DFT results

When the reaction O-H* + Mo(MeCp)(CO)2(NO) → O-Mo(CO)2(NO)* + MeCpH (Mo(MeCp)(CO)2(NO) = dicarbonyl(methylcyclopentadienyl)(nitrosyl)molybdenum) on amorphous SiO2 surface with an OH density of 4.1 nm⁻² (1.45 nm² cell, gas at 10 Pa) is calculated with transition-state theory on ωB97M-V//r2SCAN+rVV10 (remark: not checked against measurements; one patch of a glass that a learned potential made; the slab has a lower form), the Arrhenius activation energy for desorption of the gaseous product at 250 °C is 0.92 eV and the log10(k_des/s⁻¹) of the gaseous product at 250 °C is 8.8.